## TaW$_{2}$MoAs$_{6}$ (Cm, monoclinic), neutral W-on-As antisite (WAs) (next to 1 Mo and 3 W), 30-atom cell
DFT-PBEsol results
D(E) averaged from about 0.4 eV below to about 0.4 eV above E$_{F}$: 0.452 states/eV per atom

## Cu$_{4}$MnHgGe$_{2}$Te$_{8}$ (Amm2, orthorhombic)
GAM results
magnetization M: 0.31 μ_B/atom

## Sc$_{2}$CrC$_{2}$ (C2/m, monoclinic), Lu replacing Sc (LuSc) (4-fold site), 1 in 12
DFT-PBEsol results
substitution energy: 0.26 eV

## SrAuAg2 (R3m), (11-20) surface, 9.3 Å film
DFT-HSE06 results
calculated band-gap energy: 0.00 eV

## SrZn2In (R3m)
DFT-r2SCAN results
D(E) averaged from about 0.4 eV below to about 0.4 eV above E$_{F}$: 0.439 states/eV per atom

## LaTlI (P-3m1, trigonal), two-dimensional crystal, 1 layer
r2SCAN+D3(BJ) results
average nearest-neighbor distance ⟨d$_{NN}$⟩: 3.156 Å
out-of-plane distance between the outermost atoms: 8.304 Å
lattice constant a: 4.714 Å

## Ba$_{4}$PdSeI$_{2}$ (P2/m, monoclinic), neutral Pd vacancy (VPd), 32-atom cell
DFT-r2SCAN results
D(E) averaged from about 0.4 eV below to about 0.4 eV above E$_{F}$: 0.720 states/eV per atom

## Sc$_{4}$PdGa$_{3}$ (Pmm2, orthorhombic)
DFT (LDA) results
D(E) averaged from about 0.4 eV below to about 0.4 eV above E$_{F}$: 0.823 states/eV per atom

## K2Hg2AsSb (P3m1), neutral As-on-Sb antisite, 24-atom cell, from the pure elements
mBEEF results
remark: doubtful: it includes the strain energy of another functional's geometry
E$_{f}$: -0.11 eV

## Ti4AuSbN2 (P-6m2), Pb substituting for Sb, 1 in 4
PET-OMAD-S (machine-learned potential) results
substitution energy: 0.48 eV

## HfTi$_{2}$Al$_{4}$(101) surface (I4/mmm, tetragonal), 8.3 Å film
SOGGA results
calculated band-gap energy: 0.00 eV

## HgTl(110) surface (Pm-3m, cubic), 5.3 Å film
HSE03+SOC results
D(E) averaged from about 0.2 eV below to about 0.2 eV above E$_{F}$: 0.575 states/eV per atom